Calculations on hexagonal WC (#187) with vdW-DF2 yield a ΔEf of 0.01 eV/atom. Experimentally, it has a formation enthalpy of -37.5 kJ/mol (simple hexagonal, 298 K).